r²SCAN+rVV10 gives SrIrSb (space group C2/m) a plasma frequency of 2.35 eV, an rms Fermi velocity ⟨v_F²⟩^(1/2) of 4.36 ×10⁵ m/s, a ρ$_{0λ}$ product of 40.2 ×10⁻¹⁶ Ω m², a plasma frequency along the direction where it is lowest of 2.12 eV, a largest intraband plasma frequency of 2.56 eV and an electrical resistivity times electron mean free path (ρ·λ) for transport along the best axis of 34.9 ×10⁻¹⁶ Ω m².
r2SCAN predicts that UCoGe (space group P63/mmc) has a B$_{0}$ of 108 GPa.
r²SCAN+rVV10 gives C5H2Cl2N4 (space group P212121) a mean Bader atomic volume of carbon of 7.4 Å³, a mean Bader atomic volume of hydrogen of 4.0 Å³, a mean Bader atomic volume of nitrogen of 15.5 Å³ and a mean Bader atomic volume of chlorine of 29.9 Å³.
r²SCAN+U gives Mn$_{2}$SnF$_{8}$ (space group C2/m) a spacing between the uppermost valence band and the next one of like spin of 0.10 eV.
r²SCAN+rVV10 gives CaLaSeS (space group R3m) an imaginary dielectric function ε$_{2}$ (interband only) at 0.5 eV of 5.3, an imaginary dielectric function ε$_{2}$ (interband only) at 0.75 eV of 2.3, an imaginary dielectric function ε$_{2}$ (interband only) at 1 eV of 7.6, an imaginary dielectric function ε$_{2}$ (interband only) at 1.25 eV of 2.3, an imaginary dielectric function ε$_{2}$ (interband only) at 1.5 eV of 1.3 and an imaginary dielectric function ε$_{2}$ (interband only) at 2 eV of 2.3.
r2SCAN gives Sc$_{5}$Cu$_{2}$Ga$_{5}$ (space group C2/m) an average net Bader charge per Sc atom of 1.47 e, an average net Bader charge per Cu atom of -0.81 e and an average net Bader charge per Ga atom of -1.14 e.
r2SCAN predicts that BaCu4F12 (space group Im-3m) has a size of the Cu NMR quadrupolar coupling C$_{Q}$ of 75.4 MHz, a Cu NQR frequency ν$_{NQR}$ (highest line) of 37.7 MHz, an electric field gradient V$_{zz}$ at F of 19.8 ×10²¹ V/m² and an asymmetry parameter η of the F EFG tensor of 0.12.
r²SCAN+rVV10 predicts that PbZnCl$_{4}$ (space group I4$_{1}$/amd) has an electron DOS mass m$_{de}$ of 3.5 m_e, a CB effective density of states at 300 K of 1.6e+20 cm⁻³, an energy separation between the two lowest conduction bands of 0.00 eV, a m$_{h}$* of 1.1 m_e, a density-of-states mass m$_{d}$* for holes of 3.1 m_e and a valence band effective density of states N$_{v}$ at 300 K of 1.4e+20 cm⁻³.
r2SCAN gives SrRh$_{5}$Sb$_{3}$ (space group Cmcm) a density of states at the Fermi energy including spin-orbit interaction of 0.48 per eV per atom.
HSE06 predicts that CoMn$_{2}$S$_{4}$ (space group Fd$\bar{3}$m) has a calculated bandgap of 0.00 eV.
r2SCAN gives NiIr$_{7}$ (space group Fm$\bar{3}$m) a heat of formation of 0.01 eV per atom.
r2SCAN gives Ta$_{4}$VMo (space group P4/mmm) a minimum Ta–V interatomic distance of 2.75 Å and a minimum Ta–Mo interatomic distance of 2.78 Å.
r²SCAN+U predicts that CsPu$_{2}$F$_{8}$ (space group C2/m) has a Pu 6d projected DOS at the Fermi level (states/eV per Pu atom) of 0.020, a Pu 5f projected DOS at the Fermi level (states/eV per Pu atom) of 3.53 and a F 2p projected DOS at the Fermi level (states/eV per F atom) of 0.042.
r²SCAN+rVV10 gives Tl$_{2}$YBiSe$_{4}$ (space group P2/m) a bismuth 6p occupation number per atom of 2.3, a selenium 4p occupation number per atom of 4.6 and a Se 4p-band center vs. VBM (occupied states) of -2.53 eV.
r2SCAN predicts that CsRbUO$_{4}$ (space group I4mm) has an average volume per atom of 20.0 Å^3/atom.
r2SCAN predicts that NiRh$_{4}$Zn (space group C2/m) has a nickel 3d occupation number per atom of 8.8, a DOS-weighted average of E − E$_{F}$ over occupied Ni 3d states of -1.86 eV, a rhodium 4d occupation number per atom of 8.3, a DOS-weighted average of E − E$_{F}$ over occupied Rh 4d states of -2.93 eV, a zinc 3d occupation number per atom of 10 and a DOS-weighted average of E − E$_{F}$ over occupied Zn 3d states of -7.24 eV.
r2SCAN predicts that La$_{3}$Mn$_{2}$Ga$_{9}$ (space group Immm) has a smallest gallium–gallium separation d$_{min}$ of 2.59 Å, a minimum Mn–Ga interatomic distance of 2.67 Å and a minimum La–Ga interatomic distance of 3.16 Å.
r²SCAN shifted to the HSE06 gap gives CsYZnO$_{3}$ (space group Cmcm) a photon energy hν at the 1 per micron onset of direct absorption of 4.78 eV, a calculated offset of the absorption onset above the band gap of 0.17 eV, a photon energy hν at the 10 per micron onset of direct absorption of 5.81 eV, a direct absorption coefficient at 589 nm of 0.00 per μm and a maximum theoretical PV efficiency for a 0.5-micrometer-thick absorber (direct absorption only) of 0.0 %.
r2SCAN predicts that CsTlV2O6 (space group C2/c) has an energy offset between the first and second valence bands of 0.00 eV.
r2SCAN gives the 193Ir Mössbauer parameters of FeNi$_{4}$Ir (space group Cmmm) an Ir Mössbauer isomer shift with respect to iridium metal of 0.72 mm/s.
r2SCAN gives Ag2CuZnF6 (space group P21/c) a bulk/shear modulus ratio of 3.51, a longitudinal sound velocity of 4.24 km s⁻¹, a shear sound velocity of 1.93 km s⁻¹, a mean sound velocity v$_{m}$ of 2.17 km s⁻¹, a θ$_{D}$ of 279 K and a minimum lattice thermal conductivity κ$_{min}$ of 0.84 W m⁻¹ K⁻¹.
r²SCAN+rVV10 shifted to the HSE06 gap gives Fr$_{4}$BeBi$_{2}$ (space group R$\bar{3}$m) a calculated offset of the absorption onset above the band gap of 0.89 eV, a photon energy hν at the 10 per micron onset of direct absorption of 2.09 eV, a direct absorption coefficient at 589 nm of 11 per μm and a maximum theoretical PV efficiency for a 0.5-micrometer-thick absorber (direct absorption only) of 11.1 %.
r2SCAN gives Li3WRh4 (space group I4/mmm) an average volume per atom of 12.8 Å^3/atom.
r2SCAN gives Sr3Mg2Al4 (space group C2/m) an average volume per atom of 28.8 Å^3/atom.
r2SCAN gives Cr$_{23}$C$_{6}$ (space group Fm$\bar{3}$m) an imaginary dielectric function ε$_{2}$ (interband only) at 0.5 eV of 66, an imaginary dielectric function ε$_{2}$ (interband only) at 0.75 eV of 55, an imaginary dielectric function ε$_{2}$ (interband only) at 1 eV of 45, an imaginary dielectric function ε$_{2}$ (interband only) at 1.25 eV of 39, an imaginary dielectric function ε$_{2}$ (interband only) at 1.5 eV of 34 and an imaginary dielectric function ε$_{2}$ (interband only) at 2 eV of 30.
r2SCAN predicts that La$_{3}$CoGe (space group P2$_{1}$/m) has an imaginary dielectric function ε$_{2}$ (interband only) at 3 eV of 15 and an imaginary dielectric function ε$_{2}$ (interband only) at 5 eV of 6.8.
r2SCAN predicts that Sr$_{2}$Cu$_{3}$Al$_{6}$ (space group P$\bar{6}$2m) has a size of the Cu NMR quadrupolar coupling C$_{Q}$ of 6.62 MHz and a Cu NQR frequency ν$_{NQR}$ (highest line) of 3.62 MHz.
r2SCAN predicts that Si$_{2}$(CN$_{2}$)N$_{2}$ (space group Aea2) has an average net Bader charge per Si atom of 3.24 e, an average net Bader charge per C atom of 2.01 e and an average net Bader charge per N atom of -2.12 e.
r2SCAN predicts that RbBa$_{2}$BiO$_{5}$ (space group Immm) has a minimum Bi–O interatomic distance of 2.11 Å, a minimum Ba–O interatomic distance of 2.58 Å and a minimum Rb–O interatomic distance of 3.24 Å.
r2SCAN predicts that Ta$_{2}$Tc (space group I4/mmm) has an imaginary dielectric function ε$_{2}$ (interband only) at 0.5 eV of 45, an imaginary dielectric function ε$_{2}$ (interband only) at 0.75 eV of 29, an imaginary dielectric function ε$_{2}$ (interband only) at 1 eV of 19, an imaginary dielectric function ε$_{2}$ (interband only) at 1.25 eV of 16, an imaginary dielectric function ε$_{2}$ (interband only) at 1.5 eV of 17 and an imaginary dielectric function ε$_{2}$ (interband only) at 2 eV of 31.
r2SCAN predicts that Fe$_{3}$Ni$_{6}$Ir (space group P2$_{1}$/m) has a D(E$_{F}$) of 0.68 per eV per atom.
r²SCAN+U shifted to the HSE06 gap predicts that Be$_{3}$Mn$_{4}$Ge$_{3}$O$_{12}$S (space group P$\bar{4}$3n) has a photon energy hν at the 10 per micron onset of direct absorption of 5.78 eV, a direct absorption coefficient at 589 nm of 0.00 per μm and a maximum theoretical PV efficiency for a 0.5-micrometer-thick absorber (direct absorption only) of 0.0 %.